DFT results

AlB2Ir5Mg2 in P4/mbm, C_i^× defect, 40-atom cell by LDA => density of states within about 0.4 eV of the Fermi level 0.234 states/eV per atom